When MnCu2Ag2ZnAl2 [P4mm] (1 + 1 superlattice) is calculated with DFT-LDA, the total magnetic moment per atom is 0.41 μB/atom.

When SrNiRuSi2 [I-4m2] is calculated with SevenNet-0 (machine-learned potential), the C44 is 36.98 GPa, the highest Γ-point phonon frequency of the simulation cell is 360.0 cm-1, the polycrystalline Poisson's ratio ν (Hill average) is 0.310, the v_L (polycrystal) is 4.832 km s⁻¹, the polycrystalline shear wave velocity is 2.535 km s⁻¹ and the elastic Debye temperature θ_D is 322.5 K.

We ran MS-B86bl on ordered Mo0.5W0.5PtPd [Pmm2] (1 + 1 superlattice) and found that its density of states within about 0.4 eV of the Fermi energy is 0.566 states/eV per atom.

We ran MS2 on Al2NbVO8 [F-43m] (1 + 1 superlattice) (remark: doubtful: it includes the strain energy of another functional's geometry) and found that its ΔH_f is -2.54 eV/atom.

We ran DFT (PBEsol) on CrB-type VB [Cmcm] and found that its calculated VBM–CBM gap is 0.00 eV. Experiment gives VB (Cmcm) a band gap of 0 eV (metallic, no gap).

When LiIn2AsS2 [I-4m2] is calculated with DFT-LDA, the ΔH_f is -0.77 eV/atom.

We ran SevenNet-0 (machine-learned potential) on Ta2Nb2FePt [Cmme] (1 + 1 superlattice) and found that its incompressibility is 236 GPa.

We ran HSE06 hybrid DFT on Ba2CPNIBr [Cm] (1 + 1 superlattice) and found that its median energy of optical excitations is 7.421 eV.

When ordered Hg0.75Zn0.25Se0.5Te0.5 [P3m1] is calculated with r2SCANh, the calculated VBM–CBM gap is 0.21 eV.

When Fe3Pt4Ni [I4/mmm] is calculated with HSE12 (remark: doubtful: the cells may be in different spin or electronic states, so their differences needn't come from the stated change), the density of states within about 0.4 eV of the Fermi energy is 0.329 states/eV per atom, the spin polarisation in the vicinity of the Fermi level is -41.39 % and the largest atomic spin magnetic moment is 3.750 Bohr magnetons.

When ordered MgAgAs0.5P0.5 [P4/nmm] (2 + 2 superlattice) is calculated with HSE06 hybrid DFT, the ΔH_f is -0.35 eV/atom.

We ran SevenNet-0 (machine-learned potential) on BaSrCu6Si2 [P21/m] (2 + 2 superlattice) and found that its ΔH_f is -0.23 eV/atom.

We ran N12 on CuIn2AsS2 [I-4m2] and found that its mean atomic volume is 23.1 Å^3/atom.

We ran HSE06 hybrid DFT on PbZr3 [I4/mmm] and found that its calculated VBM–CBM gap is 0.00 eV. In the lab, PbZr3 (A15, Pm-3n) shows a band gap of 0 eV (a metal, no gap).

When Fe2CoAl2Ga2 [Cmm2] (2 + 2 superlattice) is calculated with DFT-LDA (remark: doubtful: the average over energy may be far from the value at the Fermi level itself, and can even change the other way), the density of states within about 0.4 eV of the Fermi energy is 0.683 states/eV per atom.

We ran DFT (PBEsol) on WPt2Co [Ama2] and found that its mean atomic volume is 13.9 Å^3/atom.

When Pb3S2I2 [C2/m] is calculated with GLLB-SC, the calculated VBM–CBM gap is 2.66 eV.

When ordered K0.5Rb0.5CuC2 [P4/mmm] (2 + 2 superlattice) is calculated with r2SCAN meta-GGA (remark: doubtful), the average electron effective mass is 0.61 m₀.

We ran rVV10 on ordered BiSeI0.5Cl0.5 [P3m1] (2 + 2 superlattice) (remark: doubtful: it includes the strain energy of another functional's geometry) and found that its ΔH_f is -0.66 eV/atom.

We ran r2SCAN meta-GGA on ordered Na0.5Li0.5ScS2 [P3m1] (2 + 2 superlattice) and found that its ΔH_f is -2.01 eV/atom.

We ran DFT (PBEsol) on CuNiO2 [Pmmm] (3 + 3 superlattice) and found that its mean atomic volume is 10.1 Å^3/atom.

When Sr3Pb3Sn2O2 [R-3m] (1 + 1 superlattice) is calculated with HISS, the mean atomic volume is 26.2 Å^3/atom.

We ran RPA@r2SCAN on ScSF [P4/nmm] and found that its ΔH_f is -3.00 eV/atom.

We ran PET-OMAD-S (machine-learned potential) on Zr4RhAg [Cmmm] and found that its elastic Debye temperature θ_D is 288.5 K.